Computed values

formula & space group & case & theory & surface formation energy [J/m^2] & measured \\
\hline
Heusler LiNi2Ge(110) surface & - & no spin & r²SCAN & 1.2 & - \\
tetragonal Mg26CrO27(001) surface & I4/mmm & - & r²SCAN & 1.1 & - \\
antiperovskite Ba3SnO(211) surface & - & - & r2SCAN+rVV10 & 0.7 & - \\
Ni & Fm-3m & (111) surface & r2SCAN+rVV10 & 2.5 & Ni (Fm-3m): mean surface energy = 1.82 J/m² \\
D022-ScAl3 & I4/mmm & (112) surface & r2SCAN+rVV10 & 1.4 & - \\
D022 TaNi3(111) surface & I4/mmm & no spin & r2SCAN+rVV10 & 3.2 & - \\